Simulation summary

Within r2SCAN meta-GGA, (Be, Hf)-codoped w-GaN with Be on 16.7% and Hf on 16.7% of cation sites (cell and ions relaxed to zero stress, one Ga32Be8Hf8N48 SQS cell, single ferroelectric domain) (remark: not checked against measurements) is found to have an elastic stiffness constant C11 of 302 GPa, an elastic stiffness constant C12 of 131 GPa, an elastic stiffness constant C13 of 119 GPa, an elastic stiffness constant C33 of 283 GPa and an elastic stiffness constant C44 of 89 GPa.
Cd-substituted wurtzite ZnO (8.33% cation-site substitution) ((0001) growth plane, 0% biaxial strain, one quasi-random Zn44Cd4O48 simulation cell, free of domain walls) was studied in DFT-LDA (remark: not checked against measurements), where its elastic stiffness constant C11 equals 212 GPa, its elastic stiffness constant C12 equals 136 GPa, its elastic stiffness constant C13 equals 122 GPa, its elastic stiffness constant C33 equals 225 GPa and its elastic stiffness constant C44 equals 35 GPa.
Within r²SCAN+rVV10, polar orthorhombic Hf0.5Zr0.5O2 (space group 29) with cation-site Tm at 12.5% and compensating O vacancies on 3.12% of the O sublattice (cell and ions relaxed to zero stress, single Hf14Zr14Tm4O62 SQS cell, single-domain state, 1 along the long axis, 3 along P measured from the fluorite phase) (remark: not checked against measurements) is found to have an elastic stiffness constant C11 of 343 GPa, an elastic stiffness constant C22 of 386 GPa, an elastic stiffness constant C33 of 390 GPa, an elastic stiffness constant C23 of 134 GPa, an elastic stiffness constant C13 of 118 GPa and an elastic stiffness constant C12 of 149 GPa.
polar orthorhombic (space group No. 29) Hf0.5Zr0.5O2 co-substituted with Al (6.25% of cation sites) and Ti (3.12% of cation sites) plus compensating O-site vacancies (1.56% of O sites) (cell and ions relaxed to zero stress, single Zr15Hf14Al2TiO63 SQS cell, single-domain state, 1 along the long axis, 3 along P measured from the fluorite phase) was studied in DFT (PBEsol) (remark: not checked against measurements), where its elastic stiffness constant C11 equals 311 GPa, its elastic stiffness constant C22 equals 377 GPa, its elastic stiffness constant C33 equals 381 GPa, its elastic stiffness constant C23 equals 132 GPa, its elastic stiffness constant C13 equals 101 GPa and its elastic stiffness constant C12 equals 132 GPa.
Within HSE06 hybrid DFT, Ge/Ce co-substituted Pca2₁ ZrO2 (Ge on 6.25% of cation sites, Ce on 6.25% of cation sites) (cell and ions relaxed to zero stress, single Zr28Ge2Ce2O64 SQS cell, single-domain state, 1 along the long axis, 3 along P measured from the fluorite phase) (remark: not checked against measurements; the polar phase is strongly distorted) is found to have an elastic stiffness constant C11 of 244 GPa, an elastic stiffness constant C22 of 361 GPa, an elastic stiffness constant C33 of 384 GPa, an elastic stiffness constant C23 of 130 GPa, an elastic stiffness constant C13 of 85 GPa and an elastic stiffness constant C12 of 100 GPa.
Within DFT (PBEsol), polar o-HfO2 co-doped with cation-site La (3.12%) and anion-site H (1.56%) (cell and ions relaxed to zero stress, single Hf31LaO63H SQS cell, single-domain state, 1 along the long axis, 3 along P measured from the fluorite phase) (remark: not checked against measurements) is found to have an elastic stiffness constant C11 of 375 GPa, an elastic stiffness constant C22 of 387 GPa, an elastic stiffness constant C33 of 377 GPa, an elastic stiffness constant C23 of 130 GPa, an elastic stiffness constant C13 of 115 GPa and an elastic stiffness constant C12 of 149 GPa.
Within DFT (PBEsol), polar orthorhombic (Pca21) Hf0.5Zr0.5O2 with Ti on 12.5% of the cation sites (coherently strained (111) film, +2% biaxial, disorder represented by one Hf14Zr14Ti4O64 quasirandom cell, single ferroelectric domain, 1-axis long, 3-axis parallel to the fluorite-referenced polarization) (remark: not checked against measurements) is found to have an elastic stiffness constant C11 of 135 GPa, an elastic stiffness constant C22 of 307 GPa, an elastic stiffness constant C33 of 323 GPa, an elastic stiffness constant C23 of 75 GPa, an elastic stiffness constant C13 of 5 GPa and an elastic stiffness constant C12 of 19 GPa.
(Ca, Sn)-codoped w-AlN with Ca on 25% and Sn on 25% of cation sites (cell and ions relaxed to zero stress, one Al24Ca12Sn12N48 SQS cell, single ferroelectric domain) was studied in HSE06 hybrid DFT (remark: not checked against measurements), where its elastic stiffness constant C11 equals 240 GPa, its elastic stiffness constant C12 equals 110 GPa, its elastic stiffness constant C13 equals 98 GPa, its elastic stiffness constant C33 equals 222 GPa and its elastic stiffness constant C44 equals 71 GPa.
Within DFT-LDA, Sc/Mo co-substituted Pca2₁ HfO2 (Sc on 6.25% of cation sites, Mo on 3.12% of cation sites) (cell and ions relaxed to zero stress, single Hf29Sc2MoO64 SQS cell, single-domain state, 1 along the long axis, 3 along P measured from the fluorite phase) (remark: not checked against measurements) is found to have an elastic stiffness constant C11 of 409 GPa, an elastic stiffness constant C22 of 406 GPa, an elastic stiffness constant C33 of 393 GPa, an elastic stiffness constant C23 of 136 GPa, an elastic stiffness constant C13 of 126 GPa and an elastic stiffness constant C12 of 162 GPa.
Within DFT-LDA, polar o-phase ZrO2 (Pca21, No. 29) with anion-site fractions of 1.56% N and 1.56% H (0 GPa, relaxed Zr32O62NH supercell, single domain, 1-axis on the long axis, 3-axis on the polarization vector as defined from cubic fluorite) (remark: not checked against measurements) is found to have an elastic stiffness constant C11 of 404 GPa, an elastic stiffness constant C22 of 392 GPa, an elastic stiffness constant C33 of 379 GPa, an elastic stiffness constant C23 of 135 GPa, an elastic stiffness constant C13 of 130 GPa and an elastic stiffness constant C12 of 166 GPa.
Within r²SCAN+rVV10, (Li, Ta)-codoped w-GaN with Li on 4.17% and Ta on 4.17% of cation sites (cell and ions relaxed to zero stress, one Ga44Li2Ta2N48 SQS cell, single ferroelectric domain) (remark: not checked against measurements) is found to have an elastic stiffness constant C11 of 336 GPa, an elastic stiffness constant C12 of 131 GPa, an elastic stiffness constant C13 of 98 GPa, an elastic stiffness constant C33 of 359 GPa and an elastic stiffness constant C44 of 89 GPa.
polar orthorhombic (Pca21) Hf0.25Zr0.75O2 with Si on 3.12% of the cation sites (cell and ions relaxed to zero stress, single Zr24Hf7SiO64 SQS cell, single-domain state, 1 along the long axis, 3 along P measured from the fluorite phase) was studied in HSE06 hybrid DFT (remark: not checked against measurements), where its elastic stiffness constant C11 equals 306 GPa, its elastic stiffness constant C22 equals 388 GPa, its elastic stiffness constant C33 equals 391 GPa, its elastic stiffness constant C23 equals 129 GPa, its elastic stiffness constant C13 equals 87 GPa and its elastic stiffness constant C12 equals 116 GPa.
Within DFT-LDA, (Zn, Ge)-codoped w-GaN with Zn on 12.5% and Ge on 12.5% of cation sites (cell and ions relaxed to zero stress, one Ga36Zn6Ge6N48 SQS cell, single ferroelectric domain) (remark: not checked against measurements) is found to have an elastic stiffness constant C11 of 350 GPa, an elastic stiffness constant C12 of 135 GPa, an elastic stiffness constant C13 of 100 GPa, an elastic stiffness constant C33 of 389 GPa and an elastic stiffness constant C44 of 90 GPa.
Within DFT (PBEsol), C-doped Pca2₁ ZrO2 with C substituting on 1.56% of the anion sublattice and compensating O vacancies on 1.56% of O sites (0 GPa, relaxed Zr32CO62 supercell, single domain, 1-axis on the long axis, 3-axis on the polarization vector as defined from cubic fluorite) (remark: not checked against measurements) is found to have an elastic stiffness constant C11 of 350 GPa, an elastic stiffness constant C22 of 388 GPa, an elastic stiffness constant C33 of 385 GPa, an elastic stiffness constant C23 of 134 GPa, an elastic stiffness constant C13 of 115 GPa and an elastic stiffness constant C12 of 143 GPa.
Within DFT-LDA, polar orthorhombic Hf0.75Zr0.25O2 (space group 29) with cation-site Ca at 6.25% and compensating O vacancies on 3.12% of the O sublattice (cell and ions relaxed to zero stress, single Hf23Zr7Ca2O62 SQS cell, single-domain state, 1 along the long axis, 3 along P measured from the fluorite phase) (remark: not checked against measurements) is found to have an elastic stiffness constant C11 of 383 GPa, an elastic stiffness constant C22 of 379 GPa, an elastic stiffness constant C33 of 380 GPa, an elastic stiffness constant C23 of 133 GPa, an elastic stiffness constant C13 of 134 GPa and an elastic stiffness constant C12 of 162 GPa.
polar orthorhombic ZrO2 (space group 29) with cation-site Ca at 6.25% and compensating O vacancies on 3.12% of the O sublattice (coherently strained (001) film, +2% biaxial, disorder represented by one Zr30Ca2O62 quasirandom cell, single ferroelectric domain, 1-axis long, 3-axis parallel to the fluorite-referenced polarization) was studied in r2SCAN meta-GGA (remark: not checked against measurements; the polar phase is strongly distorted), where its elastic stiffness constant C11 equals 234 GPa, its elastic stiffness constant C22 equals 309 GPa, its elastic stiffness constant C33 equals 355 GPa, its elastic stiffness constant C23 equals 94 GPa, its elastic stiffness constant C13 equals 79 GPa and its elastic stiffness constant C12 equals 65 GPa.
polar o-Hf0.5Zr0.5O2 co-doped with cation-site Sc (6.25%) and anion-site H (3.12%) (cell and ions relaxed to zero stress, single Hf15Zr15Sc2O62H2 SQS cell, single-domain state, 1 along the long axis, 3 along P measured from the fluorite phase) was studied in DFT-LDA (remark: not checked against measurements), where its elastic stiffness constant C11 equals 406 GPa, its elastic stiffness constant C22 equals 394 GPa, its elastic stiffness constant C33 equals 386 GPa, its elastic stiffness constant C23 equals 135 GPa, its elastic stiffness constant C13 equals 130 GPa and its elastic stiffness constant C12 equals 164 GPa.